DFT results

We ran r²SCAN on the (0001) surface of NaSr2Ta3O9 in P-3c1 and found that its surface energy σ is 1.43 J m⁻².
When S2SeSn3 in Pnma (temperature: 900, bands: hse06, carriers: electrons, doping: 19) is calculated with AMSET without the carriers' screening of phonons (r²SCAN's bands fitted to HSE06's, with spin-orbit coupling), the AMSET-calculated electron mobility μ_e at 900 K is 47 cm² V⁻¹ s⁻¹, the AMSET electron mobility along the second-best axis at 900 K is 50 cm² V⁻¹ s⁻¹, the polar optical phonon (POP) fraction of intrinsic electron scattering at 900 K is 95 %, the 1/τ_POP (electrons, pure crystal, 900 K) is 128.0 per ps, the AMSET carrier mobility at an n-type doping level of 10¹⁹ cm⁻³ and T = 900 K is 43 cm² V⁻¹ s⁻¹ and the n-type electrical conductivity from AMSET at a carrier density of 10¹⁹ cm⁻³ and T = 900 K is 68 S/cm.
We ran anisotropic Eliashberg theory in PBEsol on Bi2Pb3Pd in P4/nmm and found that its critical temperature within the anisotropic Migdal–Eliashberg formalism is 3.9 K.
When Bi3MnNi2O15P3 in P-1 (temperature: 300) is calculated with r²SCAN+U, the relative weight of four-phonon processes in the scattering of heat-conducting phonons at 300 K (r2SCAN+U Boltzmann transport) is 7.0 % and the Λ_50 (r2SCAN+U phonon BTE, 300 K) is 46.5 nm.